Computed values

Within HSE06, triclinic Si4AsN3O2 (space group P1, no. 1) is found to have an energy of formation of -1.34 eV/atom.

monoclinic MgCd3HgSeTe4 (space group Cm, no. 8) was studied in PBEsol, where its energy of formation equals -0.44 eV/atom.

Within r2SCAN+D3(BJ), tetragonal La3LuO4Bi4S8 (space group I4mm, no. 107) is found to have an energy of formation of -2.00 eV/atom.

Within r2SCAN, TiAlV2C4 (space group C2/m) is found to have an energy of formation of -0.47 eV/atom.

Within WC, HfZr2N3 (space group P21/m) (remark: doubtful: it includes the strain energy of another functional's geometry) is found to have an energy of formation of -2.15 eV/atom.

orthorhombic WReSSe3 (space group Pmn21, no. 31) was studied in LDA (remark: doubtful: it includes the strain energy of another functional's geometry), where its energy of formation equals -0.45 eV/atom.

tetragonal barium gallium aluminum telluride (BaGaAlTe4) (space group P4/nbm, no. 125) was studied in BEEF-vdW, where its energy of formation equals -0.87 eV/atom.

Within r2SCAN, triclinic Ge4Se7O (space group P1, no. 1) is found to have an energy of formation of -0.40 eV/atom.

Within PBEsol, monoclinic indium gallium phosphide (InGa2P3) (space group C2/m, no. 12) is found to have an energy of formation of -0.20 eV/atom.

orthorhombic Pd-Zn compound PdZn5 (space group Cmmm, no. 65) was studied in HSE06 (remark: doubtful: it includes the strain energy of another functional's geometry), where its energy of formation equals -0.28 eV/atom.

orthorhombic SnPb2Mg2Se2Te3 (space group Imm2, no. 44) was studied in PBEsol, where its energy of formation equals -0.60 eV/atom.

hexagonal strontium tantalum oxide (SrTa4O11) (space group P6322, no. 182) was studied in optB86b-vdW (remark: doubtful: it includes the strain energy of another functional's geometry), where its energy of formation equals -3.17 eV/atom.

tetragonal Y4Co2Ni6SiGe7 (space group I-42m, no. 121) was studied in r2SCAN, where its energy of formation equals -0.72 eV/atom.

monoclinic Zr5Te2S2 (space group C2/m, no. 12) was studied in PET-OMat-S (machine-learned potential), where its energy of formation equals -1.09 eV/atom.

tetragonal Pt-Ag-Zn compound Pt2AgZn2 (space group P4/mbm, no. 127) was studied in PET-OMat-S (machine-learned potential), where its energy of formation equals -0.38 eV/atom.

rhombohedral MgPb4S2Se3 (space group R3m, no. 160) was studied in PBEsol, where its energy of formation equals -0.68 eV/atom.

Within TM, Ta3WN4 (space group C2) (remark: doubtful: it includes the strain energy of another functional's geometry) is found to have an energy of formation of -0.96 eV/atom.

Within PBEsol, tetragonal YBiSb4O8BrCl (space group I4mm, no. 107) is found to have an energy of formation of -1.72 eV/atom.

NbTi2SiC4 (space group P3m1) was studied in rMS-RPBEl (remark: doubtful: it includes the strain energy of another functional's geometry), where its energy of formation equals -0.08 eV/atom.

Within PBEsol, PtPdSi2 (space group P21/m) is found to have an energy of formation of -0.70 eV/atom.

Within r2SCAN, tetragonal BaCa3Mg4P4H4 (space group I4mm, no. 107) is found to have an energy of formation of -0.90 eV/atom.

Within HSE06, tetragonal Co-Pd-Ni compound Co2PdNi (space group I-4m2, no. 119) (remark: doubtful: it includes the strain energy of another functional's geometry) is found to have an energy of formation of -0.14 eV/atom.

Within PET-OMat-S (machine-learned potential), rhombohedral strontium nickel sulfide (Sr4NiS6) (space group R-3c, no. 167) is found to have an energy of formation of -1.50 eV/atom.

monoclinic Co-Ni-Cu-Pt compound Co2Ni4CuPt3 (space group C2, no. 5) was studied in r2SCAN, where its energy of formation equals -0.08 eV/atom.

Yb2Co3NiSi4 (space group C222) was studied in PBEsol, where its energy of formation equals -0.80 eV/atom.

hexagonal Hf-Mn-Pd compound HfMnPd6 (space group P63/mmc, no. 194) was studied in AM05 (remark: doubtful: it includes the strain energy of another functional's geometry), where its energy of formation equals -0.53 eV/atom.

Within r2SCAN, cubic antiperovskite Ba3SnO is found to have an energy of formation of -1.64 eV/atom.

Within PBEsol, monoclinic magnesium mercury zinc selenide (MgHgZn2Se4) (space group Cm, no. 8) is found to have an energy of formation of -0.66 eV/atom.

Within PBEsol, tetragonal Ni6SbTe2 (space group I4mm, no. 107) is found to have an energy of formation of -0.19 eV/atom.

Within rMS-RPBEl, monoclinic zirconium tungsten molybdenum sulfide (ZrWMoS6) (space group Cm, no. 8) (remark: doubtful: it includes the strain energy of another functional's geometry) is found to have an energy of formation of -0.83 eV/atom.

Within optPBE-vdW, monoclinic Cd4Sn2Se3S5 (space group Pm, no. 6) (remark: doubtful: it includes the strain energy of another functional's geometry) is found to have an energy of formation of -0.55 eV/atom.

Within BLYP, rhombohedral La-Pd-Ga-Al compound LaPdGaAl (space group R3m, no. 160) (remark: doubtful: it includes the strain energy of another functional's geometry) is found to have an energy of formation of -0.68 eV/atom.